First-principles data

At the DFT-r2SCAN level, LiScSe2 in R-3m shows a V/N of 20.6 Å³ per atom.